DFT results

PBEsol predicts that the coincidence interface of Ir(111) with Al-terminated α-Al2O3(0001) (matched at 3:1 surface cells, rotated by 30°, Al2O3 strained by -1.1% and -1.1%) (remark: not checked against measurements; an idealized interface) has a W<sub>sep</sub>, cleavage plane in Ir behind its interfacial layer of 5.52 J m-2.